GGA-PBEsol predicts that FrNa2I2Br [Cm] has an incompressibility of 14 GPa.
rVV10 gives orthorhombic S3 Te1 W2 [Imm2] an incompressibility of 51 GPa.
MACE-MPA-0 (machine-learned potential) predicts that monoclinic Cl1 H1 Na2 O1 [P2₁/m] has an incompressibility of 24 GPa.
GGA-PBEsol predicts that orthorhombic Cd1 Hg1 Se1 Te1 [I2₁2₁2₁] has an incompressibility of 46 GPa.
GGA-PBEsol gives orthorhombic Ag2 Cl3 K1 [Immm] an incompressibility of 27 GPa.
GGA-PBEsol gives hexagonal Mo1 N4 Ta3 [P-6m2] an incompressibility of 364 GPa.
r²SCAN predicts that zinc-blende GaBi [F-43m] has an incompressibility of 43 GPa.
PET-MAD-S 1.6 (machine-learned potential) predicts that cubic Ag1 Cu1 In1 Y1 [F-43m] has an incompressibility of 77 GPa.
GGA-PBEsol gives cubic Al2 Ca1 Mg1 [Fm-3m] an incompressibility of 44 GPa.
PET-OMAD-S (machine-learned potential) predicts that tetragonal Hg4 S1 Se3 [P-4m2] has an incompressibility of 52 GPa.
PBEsol+D3(BJ)+SOC predicts that Cs2Li4BiSb [Pmm2] has an incompressibility of 19 GPa.
GGA-PBEsol predicts that tetragonal Pd2 Sc3 Zn1 [P4/mmm] has an incompressibility of 107 GPa.
HSE gives tetragonal Ag4 Ga1 In1 Li2 [P4/mmm] an incompressibility of 67 GPa.
PET-MAD-S 1.6 (machine-learned potential) predicts that trigonal H6 Ir1 Na1 Sr1 [P3m1] has an incompressibility of 29 GPa.
DFT-LDA gives tetragonal Cr1 Cu2 S4 [I-42m] an incompressibility of 44 GPa.
GGA-PBEsol gives trigonal Na6 O2 S1 [P-31m] an incompressibility of 28 GPa.
HSE predicts that cubic Hf1 Ir1 Mn1 Rh1 [F-43m] has an incompressibility of 200 GPa.
GGA-PBEsol predicts that Ag2CdGeSe4 [I-4] has an incompressibility of 56 GPa.
GGA-PBEsol gives tetragonal As4 Ge1 Si1 Zn2 [I-42m] an incompressibility of 71 GPa.
PET-OMat-S (machine-learned potential) predicts that orthorhombic As6 B1 Ga1 In4 [C222] has an incompressibility of 56 GPa.
PET-OMAD-S (machine-learned potential) gives trigonal Cl6 Cs2 Li1 Rh1 [P-3m1] an incompressibility of 13 GPa.
GGA-PBEsol gives monoclinic Al1 Cd1 Cu1 S3 [Cm] an incompressibility of 78 GPa.
GGA-PBEsol predicts that rhombohedral Al1 In1 S2 [R-3m] has an incompressibility of 63 GPa.
GGA-PBEsol gives rhombohedral Al1 In1 N8 Sc6 [R3m] an incompressibility of 213 GPa.
PET-MAD-S 1.6 (machine-learned potential) predicts that orthorhombic Al2 Cu1 Pt1 [Cmme] has an incompressibility of 141 GPa.
PET-OMat-S (machine-learned potential) predicts that tetragonal Ag1 B1 Cd2 O4 [I-42m] has an incompressibility of 117 GPa.
PET-MAD-S 1.6 (machine-learned potential) predicts that tetragonal Cl2 Fr1 K2 O1 Rb1 [I4mm] has an incompressibility of 15 GPa.
vdW-DF3-opt2 gives InSiS3 [P-31m] an incompressibility of 36 GPa.
GGA-PBEsol predicts that monoclinic Ge5 S3 Te2 [C2/m] has an incompressibility of 57 GPa.
GGA-PBEsol gives monoclinic Al5 Cu1 [C2/m] an incompressibility of 95 GPa.
rVV10 gives tetragonal Mo1 S12 W3 [P4] an incompressibility of 36 GPa.
GGA-PBEsol predicts that orthorhombic Ga1 Li1 S1 Te1 [I2₁2₁2₁] has an incompressibility of 36 GPa.